We ran rev-vdW-DF2 on a 2D sheet of MgSn2O3 (magnesium tin oxide) (Pmm2, no. 25) (thickness of 2 layers) (remark: doubtful) and found that its ionization potential is 3.49 eV.
When a 2D sheet of BSe (R3m, no. 160) (number of layers: 1) is calculated with TASK, the calculated smallest direct gap is 4.019 eV.
We ran r²SCAN on La2Pd3AgP4 (lanthanum palladium silver phosphide) (P-4m2, no. 115) and found that its unit-cell edge length a is 4.366 Å and its cell length c is 9.694 Å.
We ran GGA-PBEsol on Pt_Ag in Au6Ag2Zn3 intermetallic (C2/m, no. 12) (1 out of 6) (remark: doubtful) and found that its density of electronic states g(E) within roughly 0.4 eV on either side of the Fermi level is 0.263 states/eV per atom.
When Al2S3 (aluminum sulfide) (R-3c, no. 167) is calculated with GGA-PBEsol, the G_VRH is 56.18 GPa, the Young's modulus (Voigt–Reuss–Hill average) is 142.6 GPa, the C11 is 183.3 GPa, the C12 is 70.41 GPa, the C13 is 58.09 GPa and the C33 is 185.5 GPa.
When WRu3CoSi5 (P4mm) is calculated with GGA-PBEsol, the C33 is 441.5 GPa, the C44 is 72.56 GPa, the νH is 0.351, the speed of sound (longitudinal, polycrystalline) is 6.322 km s⁻¹, the polycrystalline transverse sound velocity is 3.026 km s⁻¹ and the θD^el is 439.1 K.
We ran HSE on Ge substituting for Ta in KLi3Ta4O12 (Im-3) (1 in 8) and found that its calculated widest band gap in the vicinity of the Fermi level is 3.997 eV, its calculated HOMO-LUMO energy gap ΔEHL is 0.000 eV, its total spin magnetic moment of the cell is 1 Bohr magnetons and its max. atomic spin moment ms is 0.140 Bohr magnetons.
When Hf5Zn2Ga intermetallic (I4/mmm, no. 139) is calculated with HSE, the volume per atom is 19.3 Å³/atom.